Simulation summary

With RPBE, we obtain for diffusion of ruthenium along the Σ3 (111)[1-10] symmetrical tilt grain boundary in face-centered cubic iridium (remark: the same calculation in r2SCAN missed its lab check) a migration energy of the Ru–vacancy pair on Ir sites along [1-10] of 2.26 eV and a migration energy of the Ru–vacancy pair on Ir sites along [11-2] of 2.26 eV.